C8H8Br4 [P21/c, No. 14]; r2SCAN+rVV10 shifted to the HSE06 gap; direct optical absorption onset E_onset at 1 μm⁻¹ 4.57 eV; calculated optical absorption onset relative to Eg 0.16 eV; direct optical absorption onset E_onset at 10 μm⁻¹ 5.09 eV; direct absorption coefficient at 589 nm 0.00 per μm; ideal solar cell efficiency for a 0.5 μm thick absorber with direct absorption only 0.0 %